DFT results

| Crystal | Functional | Energy of formation [eV/atom] | measured |
|---|---|---|---|
| MnP-type nickel monosilicide | DFT (PBEsol) | -0.59 | formation enthalpy -89.9 kJ/mol, or -0.466 eV/atom (298 K) |